Calculated properties

## one adsorbed Ir atom at a B-type step (triangular microfacet) of Ir(111) with an alternating Ir–Ni step edge
transition-state theory on PBEsol results
remark: the same calculation in r2SCAN+rVV10 missed its lab check on barriers; the adatom is metastable, as it's lower once it enters or rearranges the surface; the added element's arrangement is assumed
hop-over (roll-over) step-descent rate per path at 25 °C: 4.2e-05 s⁻¹
hop-over (roll-over) step-descent rate per path at 100 °C: 0.093 s⁻¹
hop-over (roll-over) step-descent rate per path at 250 °C: 610 s⁻¹
hop-over (roll-over) step-descent rate per path at 400 °C: 79000 s⁻¹

## one adsorbed Mo atom at a step along the close-packed direction of Mo(110) with an alternating Mo–W edge
transition-state theory on r2SCAN+rVV10 results
remark: this method missed its lab check on barriers; the slab's magnetism may be an artefact; the added element's arrangement is assumed
hop-over (roll-over) step-descent rate per path at 25 °C: 6.1e-17 s⁻¹
hop-over (roll-over) step-descent rate per path at 100 °C: 3.4e-11 s⁻¹
hop-over (roll-over) step-descent rate per path at 250 °C: 0.00012 s⁻¹
hop-over (roll-over) step-descent rate per path at 400 °C: 0.50 s⁻¹

## one adsorbed Cu atom at a step along the close-packed direction of Cu(100) with an alternating Cu–Sn edge
transition-state theory on PBEsol with r2SCAN+rVV10's prefactor results
remark: the same calculation in r2SCAN+rVV10 missed its lab check on barriers; the adatom is metastable, as it's lower once it enters or rearranges the surface; the added element's arrangement is assumed
hop-over (roll-over) step-descent rate per path at 25 °C: 0.060 s⁻¹
hop-over (roll-over) step-descent rate per path at 100 °C: 37 s⁻¹
hop-over (roll-over) step-descent rate per path at 250 °C: 57000 s⁻¹
hop-over (roll-over) step-descent rate per path at 400 °C: 3.3e+06 s⁻¹

## single Rh adatom at an Ag-substituted A-type step of Rh(111), with every second edge atom replaced by Ag
transition-state theory on PBEsol results
remark: the same calculation in r2SCAN+rVV10 missed its lab check on barriers; the adatom is metastable, as it's lower once it enters or rearranges the surface; the added element's arrangement is assumed
hop-over (roll-over) step-descent rate per path at 25 °C: 1.5e-11 s⁻¹
hop-over (roll-over) step-descent rate per path at 100 °C: 7e-07 s⁻¹
hop-over (roll-over) step-descent rate per path at 250 °C: 0.14 s⁻¹
hop-over (roll-over) step-descent rate per path at 400 °C: 130 s⁻¹

## a single Ru adatom at a B step (with a triangular microfacet) of Ru(0001)
transition-state theory on PBEsol results
remark: the same calculation in r2SCAN+rVV10 missed its lab check on barriers; functionals disagree on its spin
hop-over (roll-over) step-descent rate per path at 25 °C: 23 s⁻¹
hop-over (roll-over) step-descent rate per path at 100 °C: 3900 s⁻¹
hop-over (roll-over) step-descent rate per path at 250 °C: 1.3e+06 s⁻¹
hop-over (roll-over) step-descent rate per path at 400 °C: 3.4e+07 s⁻¹